Computed values

Compound  Space group  Theory  Remark  Energy difference ΔE with respect to the Pnma phase [meV atom⁻¹]
hexagonal PtSi  No. 186  SCAN  doubtful: it includes the strain energy of another functional's geometry  317.4
hexagonal SnS  No. 186  DFT-LDA  doubtful: it includes the strain energy of another functional's geometry  212.9